DFT results

Task: estimate the r²SCAN result for VTa₂Si₂ (space group P4/mbm, No. 127).
Answer: mean atomic volume 14.8 Å³/atom

Task: estimate the GGA-PBEsol result for a neutral Al vacancy (12-fold site) in CoAl₃ (space group Cmcm, No. 63) (calculated in a cell of 24 atoms).
Answer: mean density of states in a window of roughly ±0.4 eV centred on E_F 0.441 states/eV per atom, spin polarization P close to the Fermi level -1.19 %, net μ_spin per cell 0.134 μB and max. atomic spin moment m_s 0.160 μB

Q: What does HSE give for U₂SbN₂ (space group I4/mmm, No. 139) (remark: doubtful: it includes the strain energy of another functional's geometry)?
A: The ΔE_f is -1.54 eV atom⁻¹.

Q: What does GGA-PBEsol give for a Ge-for-As substitution in a sheet of AsP (with 6.25% germanium)?
A: The computed largest eigenvalue gap in the neighborhood of the Fermi level is 0.865 eV and the computed ε(lowest unoccupied) − ε(highest occupied) is 0.416 eV.

Task: estimate the r²SCAN result for a sheet of HfTe5.
Answer: electron affinity χ 4.38 eV

Task: estimate the HSE result for neutral B in an interstitial position in Ta₅Nb₂MoC₈ (space group C2/m, No. 12) (32-atom supercell, elemental reference states) (remark: doubtful: it includes the strain energy of another functional's geometry).
Answer: energy of formation 2.63 eV

Q: What does GGA-PBEsol give for MgCu₈In₃ (space group Cm, No. 8)?
A: The mean density of states in a window of roughly ±0.4 eV centred on E_F is 0.350 states/eV per atom.

Q: What does HSE give for a Cd-for-In substitution in Ca₂PdIn (space group P4/mmm, No. 123) (1-in-8 replacement)?
A: The substitution energy is 0.21 eV.

Task: estimate the HSE result for Sr2Pt3AuSi4 (space group P-4m2).
Answer: mean density of states in a window of roughly ±0.4 eV centred on E_F 0.348 states/eV per atom

Q: What does GW (G0W0 from r2SCAN) give for the (110) surface of SrCaSi (space group F4̄3m, No. 216) (5.2 Å thick layer)?
A: The computed lowest direct bandgap is 1.420 eV.

Q: What does GGA-PBEsol give for hexagonal vanadium diboride?
A: The mean density of states in a window of roughly ±0.4 eV centred on E_F is 0.388 states/eV per atom.

Q: What does PET-OMAD-S (machine-learned potential) give for Bi2SSe2 (space group Pnma)?
A: The mean atomic volume is 26.1 Å³/atom.

Task: estimate the TM result for TiRhSi (space group Pnma).
Answer: mean density of states in a window of roughly ±0.4 eV centred on E_F 0.717 states/eV per atom

Q: What does r2SCAN+rVV10 give for a sheet of Hf4TiSSe9 (space group Cm) (2 layers) (remark: doubtful: differences from other cells or methods may come from unequal k-meshes, smearings or other settings)?
A: The cleavage energy E_cl is 0.34 J m-2.

Task: estimate the r2SCAN+D3(BJ)-ATM result for the (100) surface of Zr₆PtPd (space group I4/mmm, No. 139) (11.7 Å thick layer).
Answer: work function 3.79 eV

Q: What does HSE give for the (101̄1) surface of Pt₂CuIn₄ (space group R3̄m, No. 166) (7.4 Å thick layer)?
A: The work function is 4.05 eV.

Task: estimate the GGA-PBEsol result for the (112̄0) surface of HgIn₄P₄S (space group R3m, No. 160) (4.2 Å thick layer).
Answer: ionization potential 5.52 eV

Task: estimate the r²SCAN result for a neutral Pd vacancy (site 2 of 3) in Y₂Pd₄Ga₃Ge (space group P4̄m2, No. 115) (calculated in a cell of 30 atoms).
Answer: average outward displacement of the defect's nearest neighbors -0.241 Å and displacement d_max of the most displaced host atom 0.261 Å

Task: estimate the MACE-MPA-0 (machine-learned potential) result for Sr₄Al₂InPbBi₈ (space group Pmm2, No. 25).
Answer: mean atomic volume 31.3 Å³/atom

Q: What does HSE give for the (101) surface of Rh₃Si (space group I4/mcm, No. 140) (10.8 Å thick layer)?
A: The work function is 4.87 eV.

Task: estimate the DFT-LDA result for the (112̄0) surface of YInSnBr₆ (space group P312, No. 149) (11.1 Å thick layer).
Answer: computed band gap E_g 2.65 eV

Task: estimate the GGA-PBEsol result for a neutral Zn vacancy in La2MnZnN (space group P4/mmm) (30-atom cell).
Answer: mean density of states in a window of roughly ±0.4 eV centred on E_F 0.754 states/eV per atom, net μ_spin per cell 0.000 μB and max. atomic spin moment m_s 2.214 μB

Q: What does GGA-PBEsol give for Pd4Pt4Si (space group Cm)?
A: The ΔE_f is -0.21 eV atom⁻¹.

Task: estimate the r²SCAN result for a (010) thin film of Cd₄ZnS₅ (slab thickness ca. 10 Å, Miller indices {110} referred to the underlying cubic lattice).
Answer: computed lowest direct bandgap 2.047 eV